First-principles data

According to PBEsol on r2SCAN geometries, an extra Ca atom in amorphous Ta3N5 (charge +2, Fermi level at mid-gap, mean over cells' lowest sites) (remark: not checked against measurements; a learned potential made the glass) has a solution energy (against bulk Ca) of -5.04 eV and a solution energy (against a free Ca atom) of -7.14 eV.
According to RPBE on r2SCAN geometries, In at the C position (In_C) in TiC (space group Fm-3m) (element-rich limits at μi = μi(pure element) or where a vacancy formation energy reaches zero, other compounds neglected) (remark: not checked against measurements) has a solution energy (Ti-rich, In from bulk In) of 5.58 eV and a solution energy (C-rich, In from bulk In) of 6.08 eV.
According to RPBE on rescaled r2SCAN geometries, interstitial Br (Brᵢ) in HfN (space group Fm-3m) (lowest-energy site, kick-out configuration with Br on the N site, Br coordinated by 4 N and 6 Hf, host N displaced from lattice sites, Br referenced to Br₂ gas) (remark: not checked against measurements; the small cell strains the interstitial, raising its energy) has a solution energy (without zero-point energy) of 9.93 eV and a solution energy (with zero-point energy from r2SCAN) of 9.97 eV.
At the PBEsol on r2SCAN geometries level, Os at the N position (Os_N) in Mo₂N (space group I4₁/amd) (remark: not checked against measurements; the host's order may not be its lowest; the perfect host can distort, which makes this less sure) shows a solution energy (against bulk Os and N2) of 7.43 eV.
At the r2SCAN+rVV10 on r2SCAN geometries level, a single Ir impurity atom in a bond-switched amorphous SiO₂ network at ordinary density (total charge +2, EF halfway between the band edges, sample mean over cells with the metal at each cell's lowest-energy site) (remark: not checked against measurements; the glass is a bond-switching model) shows a solution energy (against bulk Ir) of 7.52 eV and a solution energy (against a free Ir atom) of -0.06 eV.
According to RPBE on r2SCAN geometries, Pt at the W position (Pt_W) in W₂C (space group P-31m) (element-rich limits at μi = μi(pure element) or where a vacancy formation energy reaches zero, other compounds neglected) (remark: not checked against measurements) has a solution energy (W-rich, Pt from bulk Pt) of 1.31 eV and a solution energy (C-rich, Pt from bulk Pt) of 1.26 eV.
According to RPBE on r2SCAN geometries, Fe on Ta's site in Ta4N5 (space group I4/m) (remark: not checked against measurements) has a solution energy (against bulk Fe and bulk Ta) of 2.51 eV.
According to PBEsol on rescaled r2SCAN geometries, interstitial O (Oᵢ) in NiSi (space group Pnma) (ground-state site, O source gas: O₂) (remark: not checked against measurements) has a solution energy (without zero-point energy) of 0.06 eV and a solution energy (with zero-point energy from r2SCAN) of 0.10 eV.
At the RPBE on r2SCAN geometries level, Ge at the Ir position (Ge_Ir) in IrSi (space group Pnma) (remark: not checked against measurements) shows a solution energy (against bulk Ge and bulk Ir) of 1.95 eV.
According to r2SCAN+rVV10, one NH3 molecule in Si-rich a-SiN:H with 13 at.% H (Si₅₂N₅₆H₁₆ model) (energetically preferred site in one glass model, centered 2.41 Å from the nearest atom of the unperturbed network, closest approach H–H at 2.11 Å) (remark: not checked against measurements; the glass is a bond-switching model; for the intact gas, which may also react with the glass) has a solution energy (from the free gas, negative if bound) of -0.48 eV and a zero-point correction to the solution energy of 0.08 eV.
According to PBEsol on rescaled r2SCAN geometries, Br at a vacancy trap on the Si sublattice of RhSi (space group Pnma) (Br neighbouring 6 Rh and 4 Si, vacancy creation included, Br from HBr precursor giving off H₂, Si removed to its elemental phase) (remark: not checked against measurements) has a solution energy (without zero-point energy) of 3.90 eV and a solution energy (with zero-point energy from r2SCAN) of 3.91 eV.
At the optB86b-vdW on r2SCAN geometries level, Li at the Mo position (Li_Mo) in MoN (space group Pnma) (element-rich limits at μi = μi(pure element) or where a vacancy formation energy reaches zero, other compounds neglected) (remark: not checked against measurements; the perfect host can distort, which makes this less sure) shows a solution energy (Mo-rich, Li from bulk Li) of -0.77 eV and a solution energy (N-rich, Li from bulk Li) of -1.85 eV.